First-principles data

When the band of the Si-N stretch of NH2 bonded to Si (4 modes per cell) on Si(100)-(2×1), with one NH2 and one H on each dimer, and every NH2 on the same side of the row (1.2 nm² cell) is calculated with r2SCAN+rVV10, the harmonic wavenumber (intensity-weighted mean) is 816 cm-1 and the harmonic wavenumber with D in place of H is 775 cm-1.
When a shorted metal-ferroelectric-metal structure of Pca2_1 Hf0.5Zr0.5O2(001) with O-terminated RuO2(100) as top and bottom electrodes (8 cation planes thick, ordered alloy, rutile RuO2 strained to fit the film, abrupt single-domain model, polarization counted from cubic fluorite, with 1/2 O removed and 1/2 N added for each outermost cation at its top interface, polarized away from the top interface) is calculated with PBEsol on r2SCAN+rVV10 geometries (remark: not checked against measurements; an electrode reconstructed; sensitive to spin; sensitive to spin in the reference capacitor; the reference film became distorted at an interface), the shift of the top interface's electron barrier from the stoichiometric interface's is -0.72 eV.
When substitutional nitrogen (N_O) with additional hydrogen near the a-HfO2/a-In3GaZn2O8 heterointerface (z = 2.6 Å into amorphous In3GaZn2O8, with z = 0 at interface 1) is calculated with HISS (remark: one site in one model; shallow levels aren't counted; the passivant doesn't stay bonded at the defect; a nearby site is lower; a lower state of another sort isn't counted; includes a wider rearrangement of the stack; a more oxidized form may be more stable), the stable charge with the Fermi level at the VBM of amorphous In3GaZn2O8 is 6 e and the stable charge with the Fermi level at the CBM of amorphous In3GaZn2O8 is 0.00 e.
When a free-standing 1.18 nm diameter [110] nanowire of Os2Al3 in I4/mmm (35 atoms per repeat, as Al21Os14) is calculated with RPBE on rescaled r2SCAN geometries (remark: partly reconstructed from the ideal cut; its moments gain little, and may vanish with more k-points), the density of states at the Fermi level is 0.475 states/(eV atom).
We ran rev-vdW-DF2 on the band of the torsion of CH3 bonded to N (3 modes per cell) at the reacting site after the step Hf(NMe2)4 → Hf(NMe2)3* + NMe2* on Ru(0001)-(2×2)-O (hcp hollow, 1/4 ML) (cell area 1.0 nm²) (remark: such values missed their lab check in r2SCAN+rVV10; the product may have lower forms) and found that its harmonic wavenumber (intensity-weighted mean) is 325 cm-1.
When B on Si's site in 3C-SiC in F-43m (net spin 1 μB at charge 0 and 0 μB at charge -1) is calculated with DD-r2SCAN (remark: such values missed their lab check), the vertical emission energy if radiative (electron capture at charge 0) is 0.76 eV and the vertical photoionization energy (hole release from charge 0) is 1.85 eV.
When an In atom (neighbours O at 2.06, 2.08, 2.08, 2.13 and 2.26 Å; nearest metal In at 3.10 Å; 2.07 Å from the defect) at an O vacancy (charge +2; the missing O was bonded to 2 In and 2 Ga; nearest metals In at 2.1 Å, Ga at 2.2 Å, In at 2.2 Å, Ga at 2.5 Å and Ga at 3.7 Å) in amorphous oxide of In and Ga in the atomic ratio 2:1 is calculated with DFT-r2SCAN (remark: not checked against measurements; a learned potential made the glass; without the cell's charged background, about 0.2 eV higher per unit of positive charge; with the core hole its sign may differ), the initial-state In 1s binding-energy shift (relative to its element's mean in the defect-free film) is 0.24 eV and the initial-state In 1s binding-energy shift (relative to the same atom without the defect) is 0.68 eV.
We ran harmonic transition-state theory on RPBE//rev-vdW-DF2 on the reaction Cu(iPr-amd)* → Cu(CH3CH(CH2)NC(CH3)NCH(CH3)CH3)* + H* on Al-terminated θ-CuAl2(001) precovered with 5.5 C2H5 per nm² (1.83 nm² cell, iPr-amd: N,N'-diisopropylacetamidinate) (remark: the surface itself rearranges; the layer rearranges into a higher form than its reference, and a lower one may exist; an adsorbed state may be short-lived; may be too fast, as any rise to the separated fragments isn't counted; the reactant is unbound in this method, so this means little) and found that its log10 of the forward rate constant in s⁻¹ (200 °C) is -8.3, its log10 of the forward rate constant in s⁻¹ (300 °C) is -4.7 and its log10 of the forward rate constant in s⁻¹ (400 °C) is -2.1.
We ran optB88-vdW on rev-vdW-DF2 geometries on an ordered monolayer of the phosphonic acid C18H39O3P (R-PO(OH)2 → RPO3H* + ½ H2, R = octadecyl) on pristine W(110) (Γ = 3.54 molecules nm⁻², 1/cell) (remark: not checked against measurements) and found that its reaction energy per molecule (from the uncoated surface and the gas, negative if favourable) is -4.80 eV.
When a Zn atom (neighbours O at 1.83, 1.90 and 1.92 Å; nearest metal Zn at 2.84 Å; 2.75 Å from the defect) at an O vacancy (charge +2; the missing O was bonded to 2 In and 2 Zn; nearest metals Zn at 1.8 Å, In at 2.3 Å, In at 2.3 Å, Zn at 2.8 Å and Ga at 3.3 Å) in a-In–Ga–Zn–O with cation ratio In:Ga:Zn = 1:1:2 is calculated with LAK on r2SCAN geometries (remark: such values missed their lab check; a learned potential made the glass), the quadrupole coupling C_Q of ⁶⁷Zn is 57.1 MHz and the field-gradient asymmetry η is 0.42.
We ran DFT-HSE06 on a S substitutional on O adjacent to an Ag substitutional on Zn in wurtzite ZnO (energetically preferred configuration in each charge state) (remark: not checked against measurements) and found that its relaxation volume (charge +3, Fermi level at the valence band top) is 29.4 Å³, its relaxation volume (charge +3, Fermi level at the conduction band bottom) is 37.2 Å³, its slope of the formation energy with tensile biaxial strain in the (001) plane (charge +3, Fermi level at the valence band top) is -368 meV/%, its slope of the formation energy with tensile strain under uniaxial stress along [100] (charge +3, Fermi level at the valence band top, minimum over orientations) is -131 meV/% and its slope of the formation energy with tensile strain under uniaxial stress along [100] (charge +3, Fermi level at the valence band top, maximum over orientations) is -73 meV/%.
We ran LAK on r2SCAN geometries on an O atom (bonded to 1 Ga and 2 Zn; 3.15 Å from the defect) at an O vacancy (charge +2; the missing O was bonded to 2 Ga and 1 Zn; nearest metals Zn at 2.6 Å, Zn at 3.0 Å, Ga at 3.1 Å, Ga at 3.2 Å and Ga at 3.6 Å) in amorphous oxide of Ga and Zn in the atomic ratio 2:1 (remark: such values missed their lab check; a learned potential made the glass) and found that its quadrupole coupling C_Q of ¹⁷O is 5.42 MHz.